Compound & Symmetry & Method & Result \\
\hline
gold cadmium aluminum telluride AuCdAlTe$_3$ & Cm & WC & heat of formation -0.25 eV atom⁻¹ \\
Zr$_4$PdAu intermetallic & P4/mmm & HSE06 & electronic DOS in a window of about ±0.2 eV centered on the Fermi energy 0.447 states/eV per atom; Voigt–Reuss–Hill shear modulus 54.27 GPa; VRH Young's modulus 142.7 GPa; elastic constant C$_{11}$ 216.7 GPa; elastic constant C$_{12}$ 66.42 GPa; elastic constant C$_{13}$ 109.6 GPa \\